Simulation summary

With PBEsol, we obtain for the (010) surface of YbFeGe [C2/m] (4.1 Å film) (remark: doubtful) a surface energy γ of 1.47 J m⁻².

With optPBE-vdW, we obtain for a freestanding sheet of Mo2WS3Te3 [Cm] (1L) (remark: doubtful) a CBM depth below vacuum of 4.92 eV.

Calculations on the (100) surface of Cs2GeF2Cl4 [I4/mmm] (10.5 Å film) with HSEsol+SOC yield a computed energy band gap of 4.57 eV.

Calculations on As substituting for Te (next to 3 Ba, 2 Ca and 1 Sr) in Ba2SrCaTe4 [P2/m] (6.25% As) with r2SCAN yield a net spin magnetization integrated over the cell of 1 μ_B and a maximum local spin moment of 0.601 μ_B.

Calculations on a Ge substitutional on Ga (site 4 of 6) in Ga6N3As2Sb [Cm] (sublattice concentration 1/18) with HSE06 (remark: doubtful: it includes the strain energy of another functional's geometry) yield a substitution energy of 0.53 eV.

Calculations on the (100) face of BiCa4Te2Br [I4/mmm] (thickness t = 9.4 Å) with PBEsol yield a surface energy γ of 0.37 J m⁻².

Calculations on a neutral interstitial Xe atom in Y3Ca2S6 [C2/m] (periodic cell with 33 atoms) with HISS yield an electronic density of states near the Fermi level (within about 0.4 eV) of 0.201 states/eV per atom.

Calculations on the (010) face of Cu2MgSiSe3Te [Cm] (thickness t = 12.2 Å) with optPBE-vdW yield a computed min. direct gap of 1.468 eV.

With PBEsol, we obtain for Co substituting for Fe (next to 4 Fe, 4 Ni and 4 Pd) in Fe5PtPd2Ni2 [P4mm] (10% Co) an electronic density of states near the Fermi level (within about 0.4 eV) of 0.822 states/eV per atom, a spin polarisation near the Fermi level of -52.16 %, a net spin magnetization integrated over the cell of 31.38 μ_B and a maximum local spin moment of 2.903 μ_B.

Calculations on the (110) face of AuGeP2 [I-42d] (thickness t = 3.9 Å) with HSE06 yield an electron work function of 5.24 eV.

With PBEsol, we obtain for the (100) face of Co2CaSi2N [I4/mmm] (thickness t = 7.4 Å) an electron work function of 4.36 eV.

With LDA, we obtain for the (010) face of Al2GaIn2As5 [Imm2] (thickness t = 6.2 Å) a CBM depth below vacuum of 4.93 eV.